First-principles data

| formula | space group | system | method | remark | result |
|---|---|---|---|---|---|
| LiTa3O8 | C2/c | - | r²SCAN | - | mean Li on-site force constant 33 N/m; mean Ta on-site force constant 526 N/m; mean O on-site force constant 244 N/m |
| Cu2SiS3 | Imm2 | - | r²SCAN | - | elastic constant C11 138 GPa; elastic constant C12 45.3 GPa; elastic constant C13 76.3 GPa; elastic constant C22 158 GPa; elastic constant C23 70.6 GPa; elastic constant C33 122 GPa |
| Sr2LaTaN4 | Pmn2_1 | valence-band holes | r²SCAN with spin–orbit coupling | - | Seebeck coefficient (1e+18 cm⁻³ doping, 300 K) 641 μV/K; Seebeck coefficient (1e+19 cm⁻³ doping, 300 K) 443 μV/K; Seebeck coefficient (1e+20 cm⁻³ doping, 300 K) 245 μV/K; Seebeck coefficient (1e+21 cm⁻³ doping, 300 K) 67 μV/K |
| AgP15 | P-1 | electrons | HSE06 with spin–orbit coupling | - | maximum S²σ/τ at 300 K 9.0 ×10¹⁰ W/(m K² s); maximum S²σ/τ at 600 K 20 ×10¹⁰ W/(m K² s); maximum S²σ/τ at 900 K 28 ×10¹⁰ W/(m K² s) |
| In2O3 | Pbcn | holes | HSE06 with spin–orbit coupling | - | Seebeck coefficient (1e+18 cm⁻³ doping, 900 K) 924 μV/K; Seebeck coefficient (1e+19 cm⁻³ doping, 900 K) 725 μV/K; Seebeck coefficient (1e+20 cm⁻³ doping, 900 K) 527 μV/K; Seebeck coefficient (1e+21 cm⁻³ doping, 900 K) 329 μV/K |
| CuScS2 | P3m1 | at 600 K | r²SCAN | - | phonon thermal conductivity 2.1 W/(m K); phonon thermal conductivity of the isotopically pure crystal 2.1 W/(m K); lattice thermal conductivity κ_L for 100 nm grains 1.5 W/(m K); lattice contribution to the thermal diffusivity 0.93 mm²/s; volumetric heat capacity at constant volume 2.23 MJ/(m³ K); anharmonic phonon line width in % of frequency (heat-capacity-weighted average) 7.6 |
| K3Fe2O4 | Fdd2 | at 300 K | r²SCAN+U | - | phonon thermal conductivity 1.6 W/(m K); phonon thermal conductivity of the isotopically pure crystal 1.6 W/(m K); lattice thermal conductivity κ_L for 100 nm grains 1.4 W/(m K); lattice contribution to the thermal diffusivity 0.73 mm²/s; volumetric heat capacity at constant volume 2.23 MJ/(m³ K); anharmonic phonon line width in % of frequency (heat-capacity-weighted average) 4.0 |
| CdZn3Se4 | P-4m2 | at 300 K | r²SCAN+rVV10 | - | 3rd-order/2nd-order force ratio in percent for thermal displacements with classical statistics 22; percentage of the inverse lifetime of heat-carrying phonons due to four-phonon collisions 17; coherence contribution to lattice thermal conductivity in percent 1 |
| MgCr5S8 | I-4m2 | - | r²SCAN+U and HSE06 | signs depend on the cell's orientation | piezo coefficient d15 5.9 pC/N; piezo coefficient d31 -2.0 pC/N |
| Ba3YPtRuO9 | C2/m | - | HSE | - | clamped-ion dielectric permittivity ε(∞) 4.82; RI 2.19; double refraction 0.220; sub-bandgap reflectance 0.140; electronic dipole polarizability 29.7 Å³ per formula unit |
| scheelite-type yttrium orthoarsenate | I4_1/a | at 600 K | r²SCAN | - | median phonon mean free path for heat conduction 13 nm; median phonon group velocity (heat-carrying modes) 3.4 km/s; median heat-carrier lifetime 3.2 ps |
| TlGe3TaO9 | P-6c2 | - | r²SCAN | - | maximum polar-mode LO frequency ω_LO 930 cm⁻¹ |